Within HSE06, a Si dangling bond (backed by three O) with added Br near the interface of SiO2 on Si0.75Ge0.25(110) strained to Si (d$_{int}$ = 4.3 Å (in a-SiO$_{2}$, from interface #2)) (remark: one site in one model; the site was built around H, so may be tight; a lower structure may be missing; not checked against measurements) is found to have a ΔE$_{rxn}$ for passivation at E$_{F}$ = (E$_{C}$ + E$_{V}$)/2 of Si$_{0.75}$Ge$_{0.25}$ (molecular Br$_{2}$ reservoir, negative = exothermic) of -2.50 eV and a passivation reaction energy (negative if exothermic) from HBr, releasing 1/2 H$_{2}$, Fermi level at mid-gap of Si$_{0.75}$Ge$_{0.25}$ of -1.96 eV.
A Cu atom occupying a Si lattice site (CuSi) in zincblende SiC (net charge: -1, number of unpaired electrons: 2) was studied in r²SCAN (remark: rough, as its electronic state depends on the k-points; sensitive to a small gap between the defect's levels), where its on-site force constant of Cu along the softest direction equals 8.7 eV/Å², its Cu self-force constant in the principal direction of intermediate stiffness equals 8.7 eV/Å² and its Cu self-force constant along the stiffest principal axis equals 12.7 eV/Å².
Within HISS + transition-state theory with a kT/h prefactor, nitrogen vacancy near the Al$_{2}$O$_{3}$/GaN(0001) interface (6.1 Å into the GaN from interface 2, the N face, (000-1), of GaN against Al2O3, total charge +2, reaction: H in the N vacancy → the vacancy + H on a nearby anion) (remark: one path at one site in one model; the products have a lower arrangement; not checked against measurements) is found to have a common logarithm of the zero-point-corrected back-reaction rate in s⁻¹ at 125 °C of 1.2 and a common logarithm of the zero-point-corrected back-reaction rate in s⁻¹ at 400 °C of 6.2.
Within ωB97X-D3(BJ), the transition state for the gas-phase ligand-exchange reaction MoCl$_{4}$ + GeH$_{4}$ → MoHCl$_{3}$ + GeH$_{3}$Cl (triplet channel) is found to have a bond-forming Ge···Cl distance of 2.57 Å and a Ge–Cl Mayer bond order (forming bond) of 0.38.
Within r²SCAN, an In atom (bonded to 5 O; to 6 O without the defect; 2.43 Å from the defect) at an O vacancy (charge 0; the missing O was bonded to 2 In, 1 Ga and 1 Zn; nearest metals In at 1.7 Å, Ga at 1.8 Å, Zn at 2.2 Å, In at 2.4 Å and In at 3.4 Å) in a-InGaZnO (In:Ga:Zn = 3:2:1) (remark: not checked against measurements; a learned potential made the glass; with the core hole its sign may differ) is found to have an In 1s binding energy shift without final-state effects, relative to the In average in the defect-free film of -0.05 eV and a defect-induced initial-state shift in the In 1s binding energy of the same atom of 0.34 eV.
A Zn atom (bonded to 4 O at 1.88 to 1.97 Å) in amorphous In-Zn mixed oxide with a molar In-to-Zn ratio of 1:5 (pristine, quenched model 4) was studied in r2SCAN with semicore states (remark: such values missed their lab check; a learned potential made the glass), where its C_Q (e²qQ/h) of ⁶⁷Zn equals -12.0 MHz.
Within r2SCAN ΔSCF on HSE06 geometries, an O atom (bonded to 1 H at 1.02 Å and 2 Si at 1.76 to 1.81 Å; bonded to the added H; 2.7 Å into the amorphous SiO2 from the interface at the Si face (0001) of 4H-SiC) at an O vacancy with added 2 H (charge +2; 1.2 Å into the amorphous SiO2 from the interface at the Si face (0001) of 4H-SiC) in a stack of 4H-SiC/SiO$_{2}$ heterostructure formed on the polar faces (remark: atoms' shifts narrowly missed their lab check; one small model of the interface; the passivant doesn't stay bonded at the defect) is found to have a XPS binding-energy shift of O 1s from the same atom's defect-free value of 2.83 eV.
Within harmonic transition-state theory on rev-vdW-DF2, the reaction Cu(dmap)2* → Cu(dmap)* + dmap* on Al-terminated θ-CuAl2(001) precovered with 10.9 O per nm² (1.83 nm² cell, dmap: 1-dimethylamino-2-propoxide) (remark: this method missed its lab check on clean surfaces' barriers; the surface itself rearranges; the layer rearranges into a higher form than its reference, and a lower one may exist; an adsorbed state may be short-lived; it may split as it lands; the layer has a lower arrangement that the search missed) is found to have a log10 of the rate constant of the forward reaction in s⁻¹ at 200 °C of 8.0, a log10 of the rate constant of the forward reaction in s⁻¹ at 300 °C of 8.6 and a log10 of the rate constant of the forward reaction in s⁻¹ at 400 °C of 9.0.